Within ωB97M-V//PBE0-D3(BJ), the gas-phase reaction Ni(allyl)2 → Ni(allyl) + allyl (remark: not checked against measurements; unsure, as CCSD(T) disagrees) is found to have an enthalpy of bond dissociation at 298 K of 320.9 kJ mol⁻¹, a G(products) − G(reactants) at 298 K and 1 bar of 261 kJ mol⁻¹, a G(products) − G(reactants) at 500 K and 1 bar of 219 kJ mol⁻¹ and a G(products) − G(reactants) at 700 K and 1 bar of 179 kJ mol⁻¹.
the gas-phase reaction CoH(CO)4 → CoH(CO)3 + CO was studied in r2SCAN-D4//PBE0-D3(BJ) (remark: this method missed its lab check), where its enthalpy of bond dissociation at 298 K equals 181.3 kJ mol⁻¹.
Within CCSD(T)//PBE0-D3(BJ), the gas-phase reaction Nb(vinyl)Cl4 → NbCl4 + vinyl (remark: not checked against measurements) is found to have an enthalpy of bond dissociation at 298 K of 200.9 kJ mol⁻¹.
the gas-phase reaction Hf(NMe2)3(dmae) → Hf(NMe2)3 + dmae (dmae: 2-dimethylaminoethoxo) was studied in PBE0-D3(BJ) (remark: not checked against measurements), where its enthalpy of bond dissociation at 298 K equals 502.9 kJ mol⁻¹ and its reaction entropy at 298 K and 1 bar equals 224 J/(mol K).